According to PBEsol, anatase-phase TiO2 in which 1 Ca and 2 Ta replace Ti atoms in a cell of 16 formula units (stress-free P1 cell, most stable atomic arrangement found, axes from the ideal anatase lattice (a ≤ b), evaluated for a single domain at 0 K with strain clamped) (remark: the same calculation in r2SCAN+rVV10 missed its lab check; seems to include a switch that may be irreversible; the cell is polar, so this may be a frozen ferroelectric's response) has a permittivity between fields of ±1 MV/cm (along b) of 86.8, a polarization induced by 1 MV/cm (along b, in the stiffer sense) of 5.37 μC/cm², an energy density stored at 1 MV/cm (along b, in the stiffer sense) of 2.64 J/cm³, a polarization induced by 1 MV/cm (along b, in the softer sense) of 9.82 μC/cm² and an energy density stored at 1 MV/cm (along b, in the softer sense) of 2.92 J/cm³.
At the PBE0-D3(BJ)/SMD//B3LYP-D4 with no outer waters level, the aqueous equilibrium [MoO2(C3H3O4)(OH)(H2O)] + C3H4O4 ⇌ [MoO2(C3H3O4)2(H2O)] + H2O (ligand, in any protonation state: malonate) (remark: not checked against measurements, and ωB97M-V/SMD's mean absolute error on binding constants is 8.1 log units) shows a log10 of the equilibrium constant at 25 °C of -1.4.
According to HSE06 on r2SCAN geometries, Ia-3 In2O3 with 9.5×10²⁰ Lu atoms/cm³ occupying 3.12% of the In positions (periodically repeated neutral dopants, site with 6 O neighbors and point symmetry 2, r2SCAN lattice constants of the pristine host, no SOC) (remark: not checked against measurements) has a calculated band gap of the undoped host of 2.587 eV.
At the r2SCAN+rVV10 level, the band of the bend of NH bonded to three Ga (the higher in wavenumber of 2 such; 10 modes per cell) on GaN(10-10) with 1 ML OH atop surface Ga and 1 ML H atop surface N (one per site) (1.0 nm² surface cell) shows a harmonic wavenumber (intensity-weighted mean) of 976 cm-1 and a harmonic wavenumber with D in place of H of 751 cm-1.
According to r2SCAN molecular dynamics, one impact of a neutral 25 eV Ar atom on pristine monoclinic HfO2(-111) (incident along the normal, on a line that passes 0.83 Å from O 1.0 Å below the top and 1.46 Å from Hf 1.5 Å below the top, slab at 0 K) (remark: not checked against measurements; one trajectory, not a mean) has a kinetic energy of the reflected Ar of 1.84 eV, a share of its energy that the reflected Ar keeps of 7.4 %, an exit angle of the reflected Ar (from the normal) of 13 degrees and a scattering angle of the reflected Ar (from its incident direction) of 167 degrees.
According to harmonic transition-state theory on r2SCAN+rVV10//rev-vdW-DF2, the reaction SiH2N(CH3)2* → N(CH3)2* + SiH2* on Si-terminated TaSi2(10-12) (remark: the same calculation in rev-vdW-DF2 missed its lab check on barriers; the barrier may be too low, as DFT didn't follow the whole path) has a log10 of the forward rate constant in s⁻¹ (200 °C) of 7.4, a log10 of the forward rate constant in s⁻¹ (300 °C) of 8.3, a log10 of the forward rate constant in s⁻¹ (400 °C) of 9.0 and a log10 of the backward rate constant in s⁻¹ (300 °C, per site at unit coverages) of 7.0.
According to LAK on r2SCAN geometries, an O atom (bonded to 1 In, 1 Ga and 1 Zn; 3.19 Å from the defect) at interstitial H (charge +1; as a hydroxyl; nearest metals Zn at 2.6 Å, In at 2.6 Å, In at 2.7 Å, Ga at 3.4 Å and Ga at 3.4 Å) in amorphous phase of InGaZnO4 (270 K/ps quench) (remark: such values missed their lab check; a learned potential made the glass) has a quadrupole coupling C_Q of ¹⁷O of 4.59 MHz.
According to HISS + one-dimensional multiphonon theory with HSE06 coupling, Cu_Hf in monoclinic ZrHfO4 (Pc) (net spin moment: 3 μB for charge +2, 4 μB for charge +1, metastable defect configuration for charge +1) (remark: the same atoms are lower as another defect; one charge is never the lowest (negative U); the host also self-traps holes; such values missed their lab check badly, and real capture can be far faster) has a direct multiphonon capture cross-section at 300 K (hole capture at charge +1) of 2.2e-17 cm².
According to transition-state theory on optB88-vdW//r2SCAN+rVV10, the reaction Hf(NMe2)4 → Hf(NMe2)3* + NMe2* (Hf(NMe2)4 = tetrakis(dimethylamido)hafnium) at a full inhibitor layer of (dimethylamino)trimethylsilane (bound by SiMe3(NMe2) → SiC4H12N* + CH3*; 0.9 per nm²) on bare amorphous Al2O3 (1.11 nm² cell, gas at 10 Pa) (remark: not checked against measurements; an unconfirmed saddle; one patch of a glass that a learned potential made; with estimated vibrations) has a log10 of the rate constant of the reaction from the adsorbed state in s⁻¹ (250 °C) of -6.4.
At the r2SCAN on r2SCAN+rVV10 geometries level, a surface Ir atom (bonded to 9 Ir, and to Sn of the adsorbate; 0.1 Å above the adsorbate-free surface's top heavy atom) beside reacted Sn(NMe2)4 (split into C6H18N3Sn (on Ir) and C2H6N (on Ir)) on pristine Ir(111) (surface concentration Γ = 0.98 nm⁻²) (remark: other products may be lower) shows a Bader charge of Ir (ground state) of -0.28 e and a Bader charge of Ir (with the core hole, counting its charge) of -0.42 e.
At the scalar-relativistic r2SCAN level, an isolated pair of neutral Cu and Xe atoms (lowest electronic state found, classical scattering by the repulsive part of the potential, by centre-of-mass energy) (remark: not checked against measurements) shows a momentum-transfer cross section (at 100 eV) of 4.41 Å², a momentum-transfer cross section (at 300 eV) of 2.83 Å², a momentum-transfer cross section (at 1000 eV) of 1.59 Å² and a momentum-transfer cross section (at 3000 eV) of 0.839 Å².
At the r2SCAN+rVV10 level, antipolar orthorhombic (Pbca) Hf0.5Zr0.5O2 with Ga on 6.25% of the cation sites, Sc on 6.25% of the cation sites and compensating vacancies on 3.12% of the O sites (stress-free, one quasi-random Hf14Zr14Ga2Sc2O62 cell) shows an effective coordination number of Ga of 5.5, a mean bond length of Ga of 1.991 Å, an effective coordination number of Hf of 6.7, a mean bond length of Hf of 2.124 Å, an effective coordination number of Zr of 6.6 and a mean bond length of Zr of 2.137 Å.
At the ωB97M-V/SMD//B3LYP-D4 level, the second intermediate in the aqueous cleavage of the Si-N bond of Si(OSiH3)2(NH2)-NHSiH3 (a cluster model of silicon oxynitride) by HF (3 further explicit waters, etchant at 1 mol/L, associative path; at this point: adduct) shows a Si-N Wiberg bond order (bond to the leaving group) of 0.68, an intrinsic atomic orbital charge on the central Si of 1.79 e, an intrinsic atomic orbital charge on the leaving N of -1.19 e and a Si-F Wiberg bond order (new bond) of 0.47.
At the dielectric-dependent range-separated hybrid r2SCAN level, isolated Bi adatom on an unsupported GaS monolayer (remark: such values missed their lab check) shows a transition level above valence band (+1/0) of 1.78 eV, a transition level below conduction band (+1/0) of 2.51 eV, a transition level relative to the vacuum level (+1/0) of -5.55 eV, a transition level above valence band (0/-1) of 3.81 eV, a transition level below conduction band (0/-1) of 0.48 eV and a transition level relative to the vacuum level (0/-1) of -3.53 eV.
At the PBEsol level, polar orthorhombic Hf0.5Zr0.5O2 (space group 29) with cation-site Gd at 6.25% and compensating O vacancies on 1.56% of the O sublattice ((001) epitaxial film, biaxial strain of 0%, alloy modelled by one Hf15Zr15Gd2O63 SQS, spatially uniform switching by oxygen transit through the metal planes, via Pbcm) (remark: the same calculation in r2SCAN+rVV10 missed its lab check; real films switch at far lower fields) shows an intrinsic coercive field from the path's steepest slope (forward) of 17.3 MV/cm and an intrinsic coercive field from the path's steepest slope (backward) of 16.8 MV/cm.
At the DD-r2SCAN level, In_Si in diamond cubic Si (charge-state-specific ground-state geometry) shows an isotropic principal value of the elastic dipole (positive if it expands the crystal) (charge -1, Fermi level at the valence band top) of 7.1 eV.
According to HSE06, Bi_Zr in t-ZrO2 (remark: this method missed its lab check) has a highest stable charge of 1 e and a lowest stable charge of -1 e.
According to r2SCAN+rVV10, the reaction HfCl4 → HfCl3* + Cl* at a full inhibitor layer of (dimethylamino)trimethylsilane (bound by SiMe3(NMe2) → SiC5H14N* + ½ H2; 1.9 per nm²), less one molecule per cell, on bare Ru(0001) surface (surface cell area 1.57 nm²) (remark: not checked against measurements) has a transition-state energy (relative to the separated reactants) of -2.52 eV, an activation barrier (from the adsorbed state) of 0.66 eV, a shift of the transition-state energy by the inhibitor (inhibited less uninhibited surface, each at its best site) of 0.30 eV and a reaction energy (from the separated reactants to the adsorbed products) of -2.95 eV.
According to transition-state theory with Eckart tunneling on r2SCAN-D4//ωB97X-D3(BJ), the metathesis reaction CrO2Cl2 + Al(CH3)3 → CrO2(CH3)Cl + Al(CH3)2Cl in the gas phase (remark: not checked against measurements) has a log10 of the rate constant in cm³ molecule⁻¹ s⁻¹ (100 °C, high-pressure limit) of -14.8, a log10 of the rate constant in cm³ molecule⁻¹ s⁻¹ (200 °C, high-pressure limit) of -15.0, a log10 of the rate constant in cm³ molecule⁻¹ s⁻¹ (300 °C, high-pressure limit) of -15.0 and a log10 of the rate constant in cm³ molecule⁻¹ s⁻¹ (400 °C, high-pressure limit) of -15.0.
According to r²SCAN, the complex formed by two interstitial carbon atoms in cubic Rh (Fm-3m) (108-atom host supercell) (remark: not checked against measurements) has a binding energy (of the most stable configuration found, positive if they attract) of -0.029 eV.
At the vdW-DF2 level, SiH3 adsorbed on a bare NiSi(010) slab, Pnma convention with the shortest lattice constant along b (non-dissociative adsorption, θ = 0.89 nm⁻²) (remark: not checked against measurements; the slab relaxes otherwise than in r2SCAN+rVV10; the thin slab distorts; the surface is metastable, as it has a lower form; at best metastable, as a reacted form is lower in r2SCAN+rVV10) shows an adsorption energy (negative if bound) of -1.96 eV.
According to optB88-vdW//rev-vdW-DF2, CH3C(NH)NH2 adsorbed on Al/Co-terminated CoAl(110) (remark: the same calculation in rev-vdW-DF2 missed its lab check) has an adsorption energy (negative if bound) of -1.71 eV and a formation energy (against CH4(g), NH3(g) and H2(g)) of 1.05 eV.
At the r2SCAN+rVV10 level, Al adatom on a free-standing 1H-WSe2 monolayer containing a single top-layer Se vacancy (relaxed adsorption geometry, approach from above) (remark: this method missed its lab check) shows a height above the sheet's mid-plane of 1.97 Å.
At the r2SCAN+rVV10 level, the reaction As-As + H2O → As-OH + H-As of one molecule with one As-As bond in amorphous As2Se3 (at one 2.57 Å bond picked for a low transition state and for a low product, with the attacked As bonded to 2 Se and 1 As, and the leaving As to 2 Se and 1 As at angles of 97° and 98° to the bond) (remark: not checked against measurements; a learned potential made the glass) shows an energy of the molecule beside the bond before it reacts (relative to the free gas and the empty glass) of -0.36 eV.